According to r2SCAN, EuAuGe [Imm2] has an average QTAIM atomic volume of Eu of 19.4 Å^3, an average QTAIM atomic volume of Au of 26.1 Å^3 and an average QTAIM atomic volume of Ge of 21.3 Å^3.

At the r2SCAN+rVV10 level, K2PuHfTe4 [P2/m] shows an average QTAIM atomic volume of K of 22.1 Å^3, an average QTAIM atomic volume of Pu of 23.5 Å^3, an average QTAIM atomic volume of Hf of 16.4 Å^3 and an average QTAIM atomic volume of Te of 46.3 Å^3.

According to r2SCAN, tetragonal MgHf [No. 129] has an absorption cross section per particle volume (C_abs/V) for a small sphere immersed in water, 400 to 700 nm of 12 μm²/μm³ and an absorption cross section per particle volume (C_abs/V) for a small sphere immersed in water, 700 to 1350 nm of 3.7 μm²/μm³.

At the r2SCAN level, tetragonal Ta2NiRu [No. 139] shows a bare intraband plasma frequency ħω_p of 5.64 eV, a lowest of the three principal unscreened plasma energies of 4.22 eV, a lowest plasmon excitation energy of 16.05 eV, a fraction of incident sunlight absorbed by an opaque specimen of 36 %, a T_vis of a 10 nm film of 15 % and a bandwidth of hyperbolic dispersion of 0.00 eV.

According to r2SCAN, tetragonal Mg4Pt15Al [No. 123] has a color coordinate L* of 84, a CIELAB a* (+ red, − green) of -3, a CIELAB b* (+ yellow, − blue) of -1 and a C* (CIELAB color) of 4.

At the r2SCAN level, Y4RhSnGe4 [C2/m] shows an electric field gradient Vzz at Rh of 3.76 ×10²¹ V/m² and an EFG asymmetry parameter η at the Rh site of 0.47.

At the r2SCAN level, cubic TiRh2Zn [No. 225] shows an elastic stiffness C11 of 323 GPa, an elastic stiffness C12 of 159 GPa and an elastic stiffness C44 of 107 GPa.

At the r2SCAN level, tetragonal MnRu4Ga3 [No. 139] shows an atomic volume of 13 A^3/atom.

At the r2SCAN+U level, monoclinic NiTaO4 [No. 13] shows a 3d orbital population per Ni atom (occupied states) of 8.0, an occupied Ni 3d band center relative to the valence band maximum of -3.43 eV, a 5d orbital population per Ta atom (occupied states) of 2.3, an occupied Ta 5d band center relative to the valence band maximum of -4.12 eV, a 2p orbital population per O atom (occupied states) of 4.9 and an occupied O 2p band center relative to the valence band maximum of -3.02 eV.

At the r2SCAN+rVV10 level, monoclinic CsCuPSe3 [No. 14] shows a minimum P–Se interatomic distance of 2.19 Å, a minimum Cu–Se interatomic distance of 2.36 Å and a minimum Cs–Cu interatomic distance of 3.54 Å.

At the r2SCAN shifted to the HSE06 gap level, triclinic CuZnW2O8 [No. 1] shows a RI (long-wavelength limit) of 2.17, an optical permittivity ε_opt of 4.70, an index of refraction at 589 nm of 2.22, a Δn (long-wavelength limit) of 0.179, an optical anisotropy Δn (589 nm) of 0.201 and an Abbe's number of 28.

According to r2SCAN, Sr2Ca5Sn3N2 [Cmmm] has a color coordinate L* of 67, a CIELAB a* (+ red, − green) of -1, a CIELAB b* (+ yellow, − blue) of -1 and a C* (CIELAB color) of 2.

According to r2SCAN, Zr12AuIn3 [P4/mmm] has a Zr-4d N(EF) per eV per Zr atom of 1.01, an Au-5d N(EF) per eV per Au atom of 0.14, an In-5s N(EF) per eV per In atom of 0.015 and an In-5p N(EF) per eV per In atom of 0.18.

According to r2SCAN, rhombohedral Ba2Pd6ZnIn [No. 148] has an electric field gradient Vzz at In of -19.1 ×10²¹ V/m², an EFG asymmetry parameter η at the In site of 0.00, a magnitude of CQ(In) of 356 MHz and a highest nuclear quadrupole resonance frequency of indium of 59.4 MHz.

According to r2SCAN, rhombohedral Mg2TcGa3 [No. 166] has a heat of formation of -0.3 eV per atom.

At the r2SCAN+U level, monoclinic Co4AmO8 [No. 12] shows a ρλ along the worst axis of 145 ×10⁻¹⁶ Ω m² and a degree of transport spin polarisation of 98 %.

At the r2SCAN level, monoclinic TlCoRhSe3 [No. 11] shows an energy above the ground-state hull of 25 meV per atom, a cohesion energy of 3.72 eV per atom, a ρ_calc of 7.37 g/cm3 and a formation energy per atom including spin-orbit coupling of -0.391 eV per atom.

At the r2SCAN level, tetragonal Sc2PtAg [No. 123] shows an ε2^inter(3 eV) of 5.5 and an ε2^inter(5 eV) of 10.

According to r2SCAN with spin–orbit coupling, triclinic Rb4SnO4 [No. 2] has a spin-splitting energy ΔE (VB) of 0.00 meV, a valence-band linear Rashba/Dresselhaus spin-splitting coefficient of 0.00 eV Å, a spin splitting ΔCB of 0.00 meV and a spin-splitting parameter α of the conduction band of 0.00 eV Å.

At the r2SCAN+U level, monoclinic SrCaNiWO6 [No. 7] shows a Bader partial charge averaged over Sr sites of 1.63 e, a Bader partial charge averaged over Ca sites of 1.63 e, a Bader partial charge averaged over Ni sites of 1.37 e, a Bader partial charge averaged over W sites of 3.16 e and a Bader partial charge averaged over O sites of -1.30 e.

At the r2SCAN+rVV10 shifted to the HSE06 gap level, triclinic C18H18FNO [No. 2] shows a RI (long-wavelength limit) of 1.75, an optical permittivity ε_opt of 3.06, an index of refraction at 589 nm of 1.79, a Δn (long-wavelength limit) of 0.241, an optical anisotropy Δn (589 nm) of 0.273 and an Abbe's number of 25.

At the r2SCAN+rVV10 level, triclinic C14H13ClCuN2O6 [No. 2] shows a minimum H–O interatomic distance of 0.99 Å, a minimum H–C interatomic distance of 1.08 Å, a minimum C–O interatomic distance of 1.22 Å, a minimum N–C interatomic distance of 1.34 Å, a C–C nearest-neighbor distance of 1.38 Å and a minimum N–Cu interatomic distance of 1.96 Å.

At the r2SCAN+rVV10 level, triclinic C8H8Br2N2OSTe [No. 2] shows an electric field gradient Vzz at S of -19.9 ×10²¹ V/m², an EFG asymmetry parameter η at the S site of 0.32, a magnitude of CQ(S) of 33.4 MHz and a highest nuclear quadrupole resonance frequency of sulfur of 17.0 MHz.

At the r2SCAN with spin–orbit coupling level, double perovskite La2MgTiO6 shows a spin-splitting energy ΔE (VB) of 0.00 meV, a valence-band linear Rashba/Dresselhaus spin-splitting coefficient of 0.00 eV Å, a spin splitting ΔCB of 0.00 meV and a spin-splitting parameter α of the conduction band of 0.00 eV Å.

According to r2SCAN, cubic Ir3In7 [No. 229] has a Drude plasma energy ħΩ_p of 2.89 eV, a Fermi-surface rms average of vF of 4.21 ×10⁵ m/s and a figure of merit ρ0λ of 26.1 ×10⁻¹⁶ Ω m².

At the r2SCAN level, monoclinic Ti11Se4 [No. 12] shows a bulk modulus of 123 GPa.

According to r2SCAN, tetragonal CeAg2Ge2 [No. 139] has a bare intraband plasma frequency ħω_p of 3.79 eV, a lowest of the three principal unscreened plasma energies of 3.46 eV, a lowest plasmon excitation energy of 13.51 eV, a fraction of incident sunlight absorbed by an opaque specimen of 46 %, a T_vis of a 10 nm film of 29 % and a bandwidth of hyperbolic dispersion of 0.00 eV.

At the r2SCAN+rVV10 level, monoclinic TlCdSnCl5 [No. 15] shows an electric field gradient Vzz at Tl of 12.3 ×10²¹ V/m², an EFG asymmetry parameter η at the Tl site of 0.08, an electric field gradient Vzz at Cd of -4.49 ×10²¹ V/m², an EFG asymmetry parameter η at the Cd site of 0.61, an electric field gradient Vzz at Sn of -7.45 ×10²¹ V/m² and an EFG asymmetry parameter η at the Sn site of 0.08.

According to r2SCAN, monoclinic MgPd2Zn2 [No. 12] has a magnitude of CQ(Pd) of 111 MHz, a highest nuclear quadrupole resonance frequency of palladium of 33.3 MHz, an electric field gradient Vzz at Zn of 0.80 ×10²¹ V/m², an EFG asymmetry parameter η at the Zn site of 0.83, a magnitude of CQ(Zn) of 2.35 MHz and a highest nuclear quadrupole resonance frequency of zinc of 0.638 MHz.

According to r2SCAN, monoclinic ZrPd2Au6 [No. 12] has a 4d orbital population per Zr atom (occupied states) of 2.9, a zirconium 4d band centre (filled states only, Fermi level at zero) of -3.49 eV, a 4d orbital population per Pd atom (occupied states) of 9.3, a palladium 4d band centre (filled states only, Fermi level at zero) of -2.94 eV, a 5d orbital population per Au atom (occupied states) of 9.7 and a gold 5d band centre (filled states only, Fermi level at zero) of -4.68 eV.

At the r2SCAN level, monoclinic BiZnF5 [No. 15] shows a minimum Zn–F interatomic distance of 1.91 Å and a minimum Bi–F interatomic distance of 2.24 Å.

At the r2SCAN level, tetragonal Ca2Pd7ZnP3 [No. 119] shows a Drude plasma energy ħΩ_p of 3.14 eV, a Fermi-surface rms average of vF of 4.43 ×10⁵ m/s, a figure of merit ρ0λ of 23.7 ×10⁻¹⁶ Ω m², a minimum plasma frequency of 1.19 eV, a largest intraband plasma frequency of 3.76 eV and a best-axis ρλ of 16.8 ×10⁻¹⁶ Ω m².